Calculated properties

1. Mg<sub>2</sub>STe<sub>2</sub>Zn (P3m1): GGA-PBE elastic constant C<sub>13</sub> 26.86 GPa, elastic constant C<sub>33</sub> 79.87 GPa, elastic constant C<sub>44</sub> 11.60 GPa, Poisson's ratio ν<sub>H</sub> in the Hill approximation 0.348, isotropic aggregate V<sub>P</sub> 3.874 km s⁻¹, transverse acoustic velocity v<sub>T</sub> in polycrystalline form 1.868 km s⁻¹